First-principles data

Compound, System, Functional, C-H distance in the transition state (breaking bond) [Å], H-O distance in the transition state (forming bond) [Å], Magnitude of the transition state's imaginary frequency (rigid slab) [cm-1], Net Bader charge on the adsorbate in the transition state [e], Zero-point correction to the forward barrier [eV]
reaction dmpd* + O* → CH3C(CH)CHC(CH2)CH3* + OH* on Ru(10-15), "dmpd: 2,4-dimethylpentadienyl", rev-vdW-DF2, 1.55, 1.25, 1646, -1.09, -0.14
step in which adsorbed CCHCHCHCHC and adsorbed O react to give adsorbed CCHCHCCHC and adsorbed OH on Rh(111), -, rev-vdW-DF2, 1.39, 1.25, 1482, -1.22, -0.19